DFT results

[r2SCAN+rVV10] fluorinated monoclinic ZrO2(-111), with 18.0 F per nm², etch step *ZrF5 + HCl(g) → *ZrF5-Cl + H (on 1 O) (HCl splitting its H-Cl bond), supercell cross-section 1.33 nm² (remark: the surface is metastable, as it has a lower form): Zr-Cl distance at the transition state (a bond that the reaction forms) = 2.48 Å, Cl-H distance at the transition state (a bond that the reaction breaks) = 1.78 Å